Relaxed structures from a DFT study of these cases:
- a regular As-As bond with added 2 H near the interface of Al2O3 on As-terminated In0.5Ga0.5As(001)
- a regular As-As bond near the interface of Al2O3 on As-terminated In0.5Ga0.5As(001)

They can include metastable forms and reference structures, such as a clean host or a free molecule. Learned potentials proposed many of the starting structures, and made any amorphous part.

A periodic cell (Al58As56Ga24H6In24O81), relaxed in r2SCAN:
249
Lattice="11.849 0 0 0 11.7451 0 -0.5169 -0.4714 31.2563" pbc="T T T"
As 7.961 2.179 0.225
As 4.063 4.598 0.178
As 7.795 7.148 0.244
As 1.224 0.967 0.281
As 10.038 10.239 0.287
As 10.702 4.835 0.403
H 5.151 5.644 0.368
As 0.669 6.564 0.527
As 3.55 9.374 0.616
In 0.024 2.818 1.626
In 5.848 8.657 1.559
Ga 8.77 0.004 1.743
In 5.739 2.877 1.687
Ga 2.743 11.455 1.65
In 11.551 8.739 1.811
Ga 2.628 5.719 1.895
Ga 8.985 5.756 1.915
As 4.152 1.286 3.074
As 7.364 10.175 3.113
As 10.156 1.454 3.171
As 7.379 4.319 3.189
As 4.213 7.176 3.177
As 1.405 10.101 3.269
As 1.46 4.162 3.356
As 10.106 7.288 3.429
In 5.759 11.617 4.608
Ga 2.886 2.726 4.708
Ga 8.722 2.814 4.655
In 5.738 5.716 4.712
Ga 2.829 8.64 4.66
Ga 8.671 8.751 4.736
In 11.652 11.615 4.667
In 11.716 5.715 4.761
As 1.455 1.296 6.148
As 7.363 1.322 6.113
As 4.174 10.149 6.12
As 4.2 4.205 6.193
As 10.057 4.268 6.173
As 1.481 7.199 6.173
As 7.315 7.236 6.164
As 10.073 10.172 6.184
Ga 8.713 -0.115 7.618
In 11.698 2.789 7.6
Ga 2.81 5.702 7.611
Ga 8.697 5.765 7.616
In 5.738 8.698 7.647
In 11.691 8.666 7.621
Ga 2.808 11.579 7.618
In 5.8 2.755 7.657
As 4.173 1.294 9.112
As 10.091 1.33 9.073
As 1.431 4.266 9.082
As 7.356 4.288 9.105
As 4.151 7.174 9.077
As 10.069 7.211 9.098
As 1.443 10.128 9.103
As 7.359 10.169 9.099
In -0.167 -0.136 10.55
Ga 2.801 2.796 10.535
Ga 8.746 2.813 10.525
Ga 2.788 8.614 10.549
In 5.78 -0.144 10.616
In 5.72 5.727 10.581
In 11.643 5.7 10.554
Ga 8.713 8.703 10.569
As 1.406 1.377 12
As 7.388 1.402 12.029
As 1.383 7.164 12.015
As 7.322 7.218 12.014
As 4.197 10.043 12.004
As 10.1 10.163 12.049
As 4.14 4.234 12.065
As 10.093 4.202 12.059
Ga 2.806 -0.164 13.31
Ga 8.672 5.706 13.41
Ga 8.78 -0.026 13.486
Ga 2.688 5.663 13.49
In -0.172 8.65 13.515
In -0.149 2.781 13.608
In 5.807 2.833 13.561
In 5.766 8.627 13.604
As 4.148 1.24 14.798
As 1.443 10.244 14.831
As 4.021 7.103 14.948
As 9.982 7.136 14.879
As 7.431 10.262 14.894
As 7.329 4.414 15.062
As 10.143 1.332 15.154
As 1.403 4.238 15.153
Ga 2.861 8.848 16.284
Ga 8.801 8.776 16.323
In 5.636 -0.218 16.363
Ga 2.789 2.509 16.422
Ga 8.708 2.922 16.462
In 11.536 5.777 16.485
In -0.079 -0.244 16.629
In 5.535 5.711 16.591
As 0.767 7.963 17.512
As 6.595 7.971 17.52
H 8.427 0.316 17.73
As 2.129 0.576 17.809
As 7.323 1.356 17.754
As 4.561 3.5 17.782
As 10.655 9.452 17.946
As 4.678 9.599 17.877
As 9.978 4.511 18.241
H 1.095 7.673 18.964
Al 2.992 3.97 19.436
O 9.595 -0.253 19.74
O 1.389 4.676 19.743
O 6.869 5.901 19.83
Al -0.18 3.746 19.851
Al 6.907 7.85 19.914
O -0.011 1.957 19.973
Al 8.626 5.716 19.966
Al 1.567 1.056 20.098
Al 7.461 1.745 20.173
O 6.928 9.619 20.203
O 4.504 0.371 20.327
O 8.759 7.487 20.423
Al 10.392 1.041 20.494
O 9.13 2.33 20.51
Al 8.32 10.671 20.525
O 3.802 5.179 20.563
Al 5.611 10.833 20.62
Al 4.499 1.995 20.732
O 2.726 2.521 20.676
O 6.107 2.81 20.694
O 7.116 0.176 20.946
Al 5.462 5.755 20.878
Al 2.105 5.864 21.03
O 5.438 7.521 21.088
O 1.143 -0.113 21.311
O 2.611 7.539 21.411
O 11.131 3.875 21.576
O 8.741 4.966 21.598
O 0.358 6.414 21.583
Al 9.838 8.254 21.672
O -0.322 8.907 21.875
O 9.114 9.877 21.894
Al 9.33 3.323 21.996
Al 4.127 8.329 22.005
O 4.728 10.045 22.025
O 10.488 0.724 22.273
Al 6.183 3.335 22.446
O 6.242 5.139 22.406
Al 1.062 7.852 22.415
Al 0.639 10.41 22.396
O 4.416 2.679 22.481
O 1.954 4.775 22.484
O 7.795 2.553 22.637
Al 0.154 5.014 22.609
Al 2.696 3.205 22.673
Al 7.934 5.915 22.907
O 9.296 7.174 23.013
O 1.9 9.391 23.074
Al 9.72 10.851 23.239
Al 11.413 1.83 23.319
O 1.237 2.42 23.277
O 10.091 2.973 23.65
Al 4.784 10.991 23.584
O 5.875 0.763 23.727
O 4.091 7.728 23.707
O 11.403 10.759 23.847
O 8.459 0.027 24.041
Al 7.458 1.485 24.009
O 3.524 0.525 24.102
O 1.241 7.237 24.095
O 7.081 7.072 24.21
O 6.125 3.155 24.298
O 11.4 5.175 24.294
Al 4.62 1.965 24.403
O 8.328 4.873 24.374
O 6.123 10.054 24.418
O 9.047 9.454 24.532
O 3.212 3.328 24.58
Al 8.784 7.736 24.637
Al 2.563 8.544 24.578
Al 5.381 7.18 24.757
Al 9.952 4.252 24.867
O 3.741 9.972 24.859
O -0.035 1.445 25.021
Al 7.712 10.451 25.01
Al 6.687 4.64 25.071
Al 1.526 2.444 25.164
O 5.123 5.477 25.234
Al 0.857 5.962 25.327
Al -0.128 -0.243 25.416
Al 3.005 -0.269 25.659
O 7.87 1.652 25.819
Al 3.616 4.63 25.783
O 2.537 5.951 25.943
Al 5.27 9.833 26.003
O 1.344 10.784 25.984
O 0.99 3.819 26.146
O 9.443 7.086 26.077
O 2.446 1.352 26.241
O 4.916 2.025 26.239
O 5.284 8.072 26.286
O 2.196 8.464 26.333
O 9.858 3.441 26.428
O 10.314 0.045 26.487
Al 9.503 1.659 26.601
O 6.833 4.115 26.717
O 7.119 10.11 26.652
Al 6.533 2.359 26.75
O 4.429 11.167 26.849
O 0.301 6.673 26.868
Al 10.65 7.522 27.23
O 11.124 9.245 27.327
O 3.465 3.891 27.432
Al 1.131 9.586 27.38
Al 3.476 2.082 27.508
Al 2.153 6.998 27.481
Al 1.119 3.734 27.917
Al 5.223 7.621 28.023
Al 10.598 10.843 28.015
Al 9.705 3.708 28.285
Al 6.759 4.87 28.3
O 3.86 6.542 28.269
O 6.688 6.636 28.307
Al 7.578 10.115 28.342
O 9.38 1.947 28.371
O 6.878 2.088 28.418
O 0.429 11.158 28.419
O 1.807 2.174 28.537
O 11.359 4.146 28.63
Al 4.712 11.312 28.62
O 1.678 5.349 28.684
O 1.785 8.459 28.674
O 4.736 9.178 28.724
O 8.983 11.166 28.667
O 8.462 4.883 28.753
O 10.301 6.785 28.836
O 4.422 1.408 28.884
Al 3.615 4.907 28.984
O 8.286 8.598 28.953
O 6.475 11.282 29.024
O 2.959 11.054 29.117
Al 7.99 0.901 29.226
O 5.403 4.162 29.162
Al 8.438 6.746 29.196
Al 1.559 0.514 29.322
Al -0.1 5.736 29.403
Al 3.097 9.294 29.567
Al 5.651 2.424 29.712
H 8.753 8.953 29.822
H 6.4 5.525 31.051
H 10.655 10.758 31.214

A periodic cell (Al58As56Ga24H6In24O81, charge +1, net moment 1 μB), relaxed in r2SCAN:
249
Lattice="11.849 0 0 0 11.7451 0 -0.5169 -0.4714 31.2563" pbc="T T T"
H 6.689 0.635 0.102
As 7.533 1.895 0.151
As 4.063 4.677 0.195
As 7.843 7.209 0.222
As 10.197 10.337 0.273
H 11.31 11.412 0.269
As 1.479 1.159 0.388
As 10.655 4.802 0.429
H 5.126 5.749 0.357
As 0.633 6.504 0.508
As 3.549 9.337 0.618
In 5.862 8.589 1.539
In 11.77 2.834 1.751
In 5.675 3.074 1.804
In 11.608 8.704 1.797
Ga 2.825 11.375 1.755
Ga 2.606 5.722 1.903
Ga 9.001 5.827 1.939
Ga 9.115 11.316 2.165
As 4.199 1.299 3.104
As 7.433 4.378 3.248
As 4.211 7.164 3.198
As 7.348 10.035 3.233
As 10.159 1.417 3.307
As 1.418 10.075 3.318
As 1.485 4.142 3.388
As 10.155 7.306 3.465
Ga 8.709 2.834 4.747
Ga 2.868 8.63 4.706
In 5.799 11.623 4.662
Ga 2.9 2.699 4.755
In 5.744 5.736 4.764
In 11.742 5.708 4.795
Ga 8.695 8.671 4.849
In 11.718 11.588 4.784
As 1.494 1.296 6.22
As 7.376 1.321 6.171
As 4.216 4.192 6.217
As 10.085 4.273 6.218
As 1.505 7.193 6.202
As 4.203 10.148 6.151
As 10.091 10.146 6.241
As 7.325 7.199 6.253
Ga 2.828 5.693 7.645
In 5.803 2.754 7.712
In 11.715 2.788 7.656
Ga 8.717 5.741 7.689
In 11.717 8.645 7.678
In 5.755 8.704 7.704
Ga 2.845 11.564 7.677
Ga 8.739 11.617 7.672
As 10.108 1.323 9.109
As 1.452 4.266 9.115
As 4.167 7.165 9.104
As 10.087 7.199 9.142
As 1.467 10.117 9.138
As 7.377 10.17 9.14
As 4.193 1.285 9.159
As 7.369 4.273 9.151
In -0.147 -0.145 10.585
Ga 2.815 2.793 10.572
Ga 8.76 2.801 10.568
In 5.734 5.726 10.619
In 11.661 5.691 10.598
Ga 2.807 8.601 10.585
Ga 8.731 8.698 10.609
In 5.801 -0.148 10.668
As 1.419 1.375 12.023
As 1.398 7.162 12.042
As 7.335 7.218 12.04
As 4.213 10.03 12.031
As 7.405 1.4 12.064
As 4.153 4.232 12.089
As 10.106 4.195 12.086
As 10.115 10.16 12.074
Ga 2.819 -0.172 13.329
Ga 8.684 5.704 13.433
Ga 8.797 -0.027 13.515
Ga 2.699 5.659 13.514
In -0.159 8.647 13.54
In -0.138 2.774 13.636
In 5.821 2.836 13.589
In 5.781 8.621 13.64
As 4.158 1.239 14.804
As 1.449 10.246 14.843
As 9.992 7.138 14.893
As 7.444 10.264 14.911
As 4.027 7.098 14.965
As 7.338 4.418 15.077
As 10.151 1.331 15.174
As 1.412 4.239 15.165
Ga 2.864 8.848 16.294
Ga 8.81 8.778 16.34
In 5.645 -0.21 16.375
Ga 2.794 2.505 16.423
Ga 8.717 2.928 16.476
In 11.546 5.779 16.496
In -0.074 -0.246 16.645
In 5.538 5.705 16.609
As 0.777 7.961 17.521
As 6.596 7.973 17.509
H 8.43 0.324 17.735
As 2.139 0.572 17.803
As 7.326 1.363 17.756
As 4.566 3.489 17.781
As 4.681 9.603 17.873
As 10.666 9.451 17.958
As 9.974 4.51 18.227
H 1.108 7.672 18.972
Al 2.984 3.974 19.421
O 9.589 -0.255 19.724
O 1.381 4.678 19.722
Al -0.186 3.747 19.837
O 6.857 5.902 19.81
O -0.018 1.96 19.949
Al 8.613 5.717 19.942
Al 6.901 7.854 19.9
Al 1.563 1.066 20.083
Al 7.454 1.753 20.177
O 6.919 9.624 20.179
O 4.5 0.386 20.294
O 8.752 7.488 20.388
Al 10.388 1.039 20.475
O 9.128 2.33 20.499
O 3.795 5.186 20.54
Al 8.308 10.676 20.51
Al 5.597 10.838 20.582
Al 4.494 2.007 20.708
O 2.717 2.528 20.663
O 6.099 2.824 20.682
O 7.104 0.179 20.933
Al 5.453 5.759 20.86
Al 2.099 5.867 21.009
O 5.433 7.526 21.071
O 1.13 -0.102 21.289
O 2.601 7.544 21.38
O 11.127 3.876 21.561
O 8.73 4.964 21.569
O 0.352 6.413 21.567
Al 9.825 8.254 21.64
O -0.334 8.913 21.835
O 9.1 9.873 21.873
Al 9.323 3.33 21.982
Al 4.114 8.337 21.975
O 4.701 10.054 21.978
O 10.484 0.717 22.256
Al 6.172 3.343 22.436
O 6.231 5.146 22.39
Al 1.051 7.866 22.372
Al 0.626 10.417 22.363
O 4.408 2.681 22.467
O 1.958 4.783 22.465
O 7.782 2.555 22.616
Al 0.16 5.007 22.593
Al 2.685 3.207 22.657
Al 7.923 5.908 22.881
O 9.265 7.176 22.976
O 1.899 9.406 23.027
Al 9.718 10.844 23.211
Al 11.398 1.838 23.293
O 1.217 2.434 23.255
Al 4.764 10.995 23.538
O 10.085 2.988 23.636
O 5.869 0.762 23.72
O 4.073 7.736 23.681
O 11.393 10.733 23.827
O 8.451 0.017 24
Al 7.46 1.477 23.977
O 3.506 0.532 24.071
O 1.211 7.289 24.068
O 7.067 7.035 24.23
O 6.108 3.174 24.291
O 8.316 4.861 24.338
O 11.41 5.181 24.279
O 6.1 10.018 24.337
Al 4.607 1.968 24.372
Al 2.556 8.565 24.536
O 9.032 9.435 24.519
O 3.188 3.32 24.562
Al 8.787 7.713 24.618
Al 5.36 7.198 24.744
O 3.725 9.984 24.818
Al 9.943 4.28 24.851
Al 7.683 10.439 24.939
O -0.049 1.42 24.981
Al 6.663 4.689 25.037
Al 1.502 2.428 25.144
O 5.076 5.495 25.215
Al 0.8 6.057 25.297
Al -0.148 -0.26 25.39
Al 2.988 -0.274 25.627
Al 3.576 4.632 25.748
O 7.882 1.676 25.773
O 2.469 5.929 25.916
O 9.528 6.991 25.981
Al 5.279 9.857 25.951
O 1.323 10.787 25.995
O 2.422 1.334 26.222
O 4.903 2.009 26.205
O 0.951 3.74 26.173
O 5.273 8.1 26.272
O 2.198 8.46 26.299
O 9.85 3.456 26.41
O 10.317 0.057 26.482
Al 9.505 1.671 26.571
O 7.074 10.218 26.575
Al 6.527 2.391 26.664
O 6.809 4.148 26.688
O 4.388 11.143 26.825
O 0.285 6.705 26.882
Al 10.588 7.544 27.234
O 11.129 9.254 27.273
Al 1.115 9.555 27.34
O 3.461 3.878 27.401
Al 2.13 6.999 27.44
Al 3.47 2.067 27.452
Al 1.073 3.686 27.917
Al 5.188 7.635 28.002
Al 10.576 10.819 27.989
Al 9.667 3.733 28.242
O 3.81 6.554 28.233
O 9.323 1.964 28.347
O 6.839 2.089 28.344
Al 6.732 4.879 28.288
Al 7.644 10.029 28.253
O 6.583 6.612 28.352
O 1.795 2.146 28.548
O 8.362 8.497 28.475
O 0.382 11.145 28.485
O 8.983 11.167 28.648
Al 4.716 11.25 28.579
O 11.325 4.116 28.65
O 8.438 4.916 28.732
O 1.662 5.299 28.682
O 1.763 8.455 28.653
O 4.698 9.184 28.736
O 4.384 1.365 28.832
O 10.326 6.757 28.83
Al 3.581 4.911 28.929
O 6.503 11.233 28.941
Al 7.93 0.852 29.088
O 5.366 4.154 29.149
Al 8.425 6.862 29.089
O 2.947 11.042 29.133
Al 1.561 0.486 29.267
Al -0.099 5.73 29.345
Al 5.586 2.412 29.592
Al 3.065 9.283 29.556
H 6.461 5.576 31.033

A periodic cell (Al58As56Ga24H6In24O81, charge +1, net moment 1 μB), relaxed in r2SCAN:
249
Lattice="11.849 0 0 0 11.7451 0 -0.5169 -0.4714 31.2563" pbc="T T T"
As 7.919 2.13 0.181
As 4.057 4.653 0.186
As 7.819 7.275 0.211
H 5.152 5.699 0.331
As 10.515 10.703 0.298
As 10.676 4.881 0.439
As 0.664 6.591 0.54
As 1.696 1.369 0.595
As 3.458 9.34 0.572
In 5.809 8.708 1.512
Ga 8.8 0.062 1.704
In 5.765 2.921 1.675
In 11.756 2.938 1.814
In 11.592 8.807 1.78
Ga 2.826 11.356 1.814
Ga 2.625 5.788 1.906
Ga 8.972 5.861 1.917
As 7.388 10.213 3.047
As 4.208 1.327 3.108
As 10.123 1.459 3.243
As 7.392 4.382 3.176
As 4.227 7.229 3.18
As 1.499 4.241 3.41
As 10.128 7.378 3.411
As 1.399 10.099 3.36
In 5.837 11.648 4.622
Ga 2.906 2.758 4.741
Ga 8.724 2.898 4.688
In 5.755 5.768 4.717
Ga 2.875 8.667 4.715
Ga 8.678 8.808 4.725
In 11.672 11.66 4.738
In 11.728 5.807 4.779
As 7.389 1.38 6.133
As 4.221 10.201 6.129
As 1.479 1.347 6.179
As 4.224 4.25 6.198
As 10.081 4.338 6.181
As 1.502 7.25 6.209
As 7.335 7.289 6.159
As 10.071 10.207 6.203
Ga 8.732 -0.068 7.644
In 11.711 2.846 7.621
Ga 2.827 5.735 7.631
Ga 8.711 5.82 7.629
Ga 2.84 11.619 7.638
In 5.813 2.801 7.679
In 5.765 8.739 7.668
In 11.7 8.713 7.652
As 4.194 1.335 9.127
As 10.111 1.374 9.084
As 1.45 4.307 9.099
As 7.375 4.335 9.11
As 4.174 7.21 9.082
As 10.082 7.25 9.115
As 1.466 10.172 9.111
As 7.379 10.211 9.114
Ga 8.76 2.854 10.536
In -0.146 -0.096 10.565
In 5.797 -0.107 10.635
Ga 2.818 2.832 10.553
In 11.657 5.738 10.571
In 5.737 5.764 10.597
Ga 2.806 8.646 10.556
Ga 8.731 8.742 10.589
As 1.426 1.412 12.012
As 7.405 1.439 12.035
As 1.399 7.202 12.019
As 7.34 7.253 12.025
As 4.215 10.07 12.007
As 10.109 4.235 12.066
As 4.159 4.268 12.074
As 10.121 10.198 12.059
Ga 2.822 -0.141 13.316
Ga 8.686 5.734 13.42
Ga 8.795 0.007 13.492
Ga 2.7 5.696 13.495
In -0.156 8.678 13.529
In -0.138 2.811 13.618
In 5.822 2.862 13.574
In 5.78 8.657 13.616
As 4.164 1.26 14.8
As 1.461 10.272 14.837
As 10 7.157 14.886
As 7.446 10.291 14.897
As 4.032 7.132 14.951
As 7.345 4.439 15.068
As 10.154 1.358 15.156
As 1.419 4.268 15.153
Ga 8.816 8.802 16.323
Ga 2.87 8.869 16.294
In 5.653 -0.191 16.374
Ga 2.803 2.534 16.415
Ga 8.722 2.943 16.469
In 11.549 5.793 16.497
In -0.071 -0.22 16.628
In 5.537 5.724 16.589
As 0.779 7.982 17.513
As 6.609 7.979 17.503
H 8.446 0.339 17.74
As 2.132 0.606 17.806
As 7.34 1.377 17.762
As 4.583 3.508 17.769
As 10.669 9.474 17.943
As 4.702 9.615 17.881
As 9.996 4.5 18.24
H 1.109 7.696 18.965
Al 2.998 3.938 19.422
O 9.588 -0.279 19.745
O 1.395 4.643 19.745
O 6.878 5.863 19.808
Al -0.185 3.735 19.87
Al 6.921 7.821 19.889
O -0.026 1.946 19.99
Al 8.632 5.681 19.958
Al 1.561 1.061 20.098
Al 7.456 1.73 20.187
O 6.927 9.591 20.189
O 4.49 0.357 20.323
O 8.766 7.456 20.391
Al 10.39 1.007 20.505
O 3.814 5.146 20.547
Al 8.307 10.648 20.522
O 9.129 2.294 20.555
Al 5.597 10.808 20.573
O 2.728 2.508 20.681
O 6.096 2.783 20.725
Al 4.489 1.97 20.761
O 7.101 0.152 20.934
Al 5.473 5.716 20.854
Al 2.123 5.829 21.015
O 5.454 7.487 21.051
O 1.116 -0.096 21.315
O 2.623 7.522 21.333
O 11.13 3.868 21.599
O 8.732 4.928 21.591
O 0.374 6.371 21.577
Al 9.817 8.224 21.65
O -0.332 8.891 21.787
Al 4.14 8.312 21.928
O 9.09 9.839 21.89
Al 9.334 3.303 22.03
O 4.714 10.027 21.984
O 10.494 0.646 22.288
Al 1.07 7.868 22.284
O 6.229 5.109 22.403
Al 0.609 10.397 22.361
O 4.395 2.647 22.512
Al 6.166 3.308 22.476
O 2.007 4.796 22.504
Al 0.198 4.975 22.639
O 7.788 2.542 22.677
Al 2.685 3.199 22.692
Al 7.92 5.853 22.904
O 9.235 7.153 22.993
O 1.935 9.408 22.96
Al 9.707 10.806 23.229
Al 11.431 1.783 23.291
O 1.192 2.491 23.256
O 4.103 7.696 23.635
Al 4.743 10.971 23.552
O 5.851 0.735 23.745
O 10.128 2.938 23.689
O 11.365 10.579 23.856
O 8.446 -0.013 24.03
Al 7.448 1.446 24.013
O 1.227 7.34 23.99
O 3.477 0.488 24.147
O 6.078 3.15 24.332
O 11.396 5.216 24.324
O 7.039 6.953 24.262
O 6.083 9.99 24.349
Al 4.587 1.923 24.422
O 8.315 4.814 24.371
Al 2.628 8.523 24.442
O 9.001 9.399 24.54
O 3.158 3.236 24.62
Al 8.745 7.677 24.634
Al 5.337 7.147 24.754
O 3.721 9.945 24.82
O 0.097 1.196 24.87
Al 9.954 4.244 24.892
Al 7.661 10.408 24.947
Al 6.635 4.669 25.071
Al 1.514 2.295 25.181
O 5.001 5.456 25.246
Al 0.685 6.28 25.258
Al -0.15 11.339 25.414
Al 2.964 -0.379 25.714
O 7.856 1.645 25.801
Al 3.495 4.579 25.772
O 2.227 5.734 25.945
O 9.466 7.013 26.027
Al 5.274 9.805 25.965
O 1.271 10.565 26.104
O 2.433 8.223 26.199
O 2.392 1.199 26.333
O 4.875 1.954 26.253
O 0.832 3.471 26.253
O 5.298 8.05 26.282
O 10.394 0.131 26.537
O 9.812 3.446 26.461
Al 9.456 1.676 26.628
O 7.066 10.159 26.585
Al 6.497 2.348 26.705
O 6.776 4.114 26.725
O 0.2 7.195 26.727
O 4.386 11.061 26.867
Al 1 8.976 27.003
O 3.441 3.831 27.43
Al 10.3 7.742 27.377
O 11.089 9.401 27.428
Al 3.461 2.005 27.515
Al 2.173 6.812 27.482
Al 1.025 3.647 27.948
Al 5.142 7.588 28.008
Al 10.549 10.957 28.067
O 3.838 6.412 28.209
Al 7.656 9.944 28.239
Al 9.648 3.686 28.314
Al 6.729 4.867 28.313
O 8.552 8.414 28.328
O 6.795 1.943 28.356
O 9.287 1.929 28.389
O 6.58 6.615 28.382
O 1.735 8.347 28.54
O 1.85 2.19 28.645
O 1.52 5.37 28.576
O 8.918 11.129 28.633
Al 4.684 11.159 28.632
O 11.3 4.056 28.733
O 4.585 9.112 28.739
O 8.425 4.896 28.761
O 4.377 1.291 28.917
O 10.333 6.71 28.852
Al 3.686 4.788 28.972
O 6.466 11.059 29.015
O 0.002 -0.144 29.106
Al 8.43 6.798 29.139
O 2.838 11.035 29.125
Al 7.885 0.774 29.183
O 5.413 4.062 29.17
Al -0.147 5.684 29.433
Al 1.675 0.631 29.497
Al 2.924 9.264 29.492
Al 5.638 2.312 29.681
H -0.348 -0.364 30.018
H 9.052 9.302 30.814
H 6.439 5.647 31.003
